Computed values

crystal  symmetry  system  expt.  method  result
LaNiSi  P4/nmm, tetragonal  treated as non-magnetic  -  r2SCAN+rVV10  E_f -0.73 eV/atom
SrLu₁₁Ir₁₂  Cmmm, orthorhombic  -  -  DFT-r2SCAN  net magnetization 0.00 μB per atom
HO–Si(O)–NH–Si–NH2 dimers at +1% strain  -  -  -  Quantum ESPRESSO (PBE, equivalent core)  ΔBE(N 1s) -0.06 eV; left-atom Si 2p BE shift 1.99 eV
Pt₁₁Zn₅  P2/m, monoclinic  -  -  DFT-r2SCAN  volume 14.7 Å^3/atom
Pd2B2O  I4/mmm  -  -  DFT-PBE  ρ_calc 5.87 g/cm^3; signed distance to the hull of all other phases (positive above) 236 meV/atom; cohesion energy 5.34 eV/atom; DOS(EF) 0.06 per eV per atom
PrRhGe3  I4mm  -  -  DFT-r2SCAN  ρ_calc 7.83 g/cm^3; signed distance to the hull of all other phases (positive above) -21 meV/atom; DOS(EF) 0.31 per eV per atom
2H-silicon carbide  P6₃mc, hexagonal  -  band gap 3.2 eV (2H)  DFT-HSE06  calculated band-gap energy 3.16 eV
Ge: germanium with 2 C added and 3 Ge removed, structure 9fa0d1  -  -  -  DFT-r2SCAN  energy change from the start -0.03 eV
HoRh₃C  Pm3̄m, cubic  -  -  DFT-r2SCAN  E_f -0.59 eV/atom
CsIr2As2  I4/mmm  -  -  r2SCAN+rVV10  volume 23.5 Å^3/atom
InSb at −2% strain  -  -  -  HSE with spin-orbit coupling, exact exchange interpolated by composition  lowest X- or L-valley energy relative to the Γ conduction-band minimum 0.604 eV
YPt₂Pb(101̄2)  P6₃/mmc, hexagonal  -  -  RPBE  RPBE-calculated carbon adsorption energy ΔE_C* 3.07 eV; ΔE_ads(CH₃) at the RPBE level 0.72 eV; RPBE-calculated ΔE_ads(C) − ΔE_ads(CH₃) 2.35 eV
Hf₅Ge₃Si  P6₃/mcm, hexagonal  -  -  DFT-r2SCAN  signed distance to the hull of all other phases (positive above) 42 meV/atom; DOS(EF) 0.38 per eV per atom
Mn5Si3-type Zr5Si3  P63/mcm  interstitial He  -  DFT-r2SCAN  binding energy Eb of one inserted He atom -2.05 eV; excess volume of the cell with one added He atom over the pristine cell 4.8 Å^3; difference in total cell magnetic moment (with minus without one interstitial He atom) 0.00 μ_B
mercuric sulfate  Pmn2₁, orthorhombic  -  density 6.47 g/cm³ (orthorhombic, 298 K)  DFT-r2SCAN  ρ_calc 6.39 g/cm^3; signed distance to the hull of all other phases (positive above) -65 meV/atom; cohesion energy 3.60 eV/atom
Ba₂Pt₂Ag  Cmce, orthorhombic  -  -  DFT-r2SCAN  ρ_calc 9.75 g/cm^3; cohesion energy 4.34 eV/atom; DOS(EF) 0.517 per eV per atom